Simulation summary

r²SCAN+rVV10 gives the etch step *NbBr3 + *Br → NbBr4(g) (the Nb is an adatom, and takes Br from the terrace) on Nb(110) at a terrace loading of 0.8 Br/nm² (1.23 nm² cell) (remark: the saddle may be that of another motion) an interatomic Nb-Br distance in the activated complex (bond made by the reaction) of 3.91 Å, a length of the shortest of 4 scissile Nb-Br bonds in the transition-state geometry of 2.65 Å, a Nb–Br separation at the saddle point (longest of 4 bonds broken in the reaction) of 4.33 Å and a lower bound on the magnitude of the transition-state imaginary frequency of 46 cm⁻¹.